DFT results

MoTaS2Te2 in No. 187, -1.6% axial strain in the [0001] direction / rev-vdW-DF2 / lattice parameter along the a axis: 3.324 Å / c-axis lattice parameter: 13.34 Å / calculated density: 7.757 g/cm³ / nearest-neighbor distance averaged over all atoms: 2.626 Å / shortest Te nearest-neighbour distance: 2.805 Å / maximum distance from Te to its first-shell neighbors: 2.805 Å
HgMgSeTe in No. 160 / DFT-PBEsol / lattice parameter along the a axis: 4.437 Å / c-axis lattice parameter: 21.45 Å / calculated density: 5.879 g/cm³ / nearest-neighbor distance averaged over all atoms: 2.677 Å / shortest Mg nearest-neighbour distance: 2.630 Å / maximum distance from Mg to its first-shell neighbors: 2.813 Å